Within r2SCAN, CaAs (P6̄2m) (+0.5% uniaxial deformation along [0001]) is found to have a mean transverse strain of -0.087 %. Within r2SCAN, CrV₂WN₄ (P6̄m2) (-3% uniaxial deformation along [0001]) is found to have a mean transverse strain of 0.666 %. Within HSE06, Hg3Zn3S4Se2 (P3m1) (+1.5% uniaxial strain along [11-20]) is found to have a mean transverse strain of -0.485 %. La₄Cu₄O₄SSe₃ (P4mm) (+1.6% uniaxial deformation along [110]) was studied in r2SCAN, where its mean transverse strain equals -0.475 %.